Calculated properties

RuTi [Pm-3m], antimony diffusion by exchange with a vacancy, Ru-site substitutional–vacancy pair, vacancy also on the Ru site; RPBE on r²SCAN geometries (remark: the same calculation in r2SCAN missed its lab check; a structure wasn't relaxed in its final electronic state; an upper bound); diffusion activation energy at constant vacancy concentration: 3.68 eV